Simulation summary

| formula | space group | case | method | result |
|---|---|---|---|---|
| Pb3SnSe4 | R-3m | -3% biaxial strain in the (0001) plane | BEEF-vdW | energy relative to the unstrained cell 12.11 meV/atom; mean in-plane stress, positive in tension -2.171 GPa |
| CdAl4As4S | R3m | +1% biaxial strain in the (10-10) plane, other dimensions held | r2SCAN | energy relative to the unstrained cell 2.519 meV/atom; mean in-plane stress, positive in tension 1.698 GPa |
| RhGeO4 | Cmmm | +2% uniaxial strain along [010], other dimensions held | MACE-MPA-0 (machine-learned potential) | energy relative to the unstrained cell 4.421 meV/atom; uniaxial stress, positive in tension 6.656 GPa |
| CdSe | Fm-3m | +2.4% biaxial strain in the (110) plane, other dimensions held | HSE06 | energy relative to the unstrained cell 12.24 meV/atom; mean in-plane stress, positive in tension 3.361 GPa |